DFT results

Ti$_{3}$LiN$_{2}$ in P6$_{3}$/mmc, #194 (double counting: following, bands: r2scan, kelvin: 600, wavelength: 633) was studied in r²SCAN+DMFT at 600 K with no U on the anions, paramagnetic, from the conductivity under 0.5 eV, where its plasma energy ħω_p from σ$_{1}$(ω) below 0.5 eV in dynamical mean-field theory equals 3.63 eV.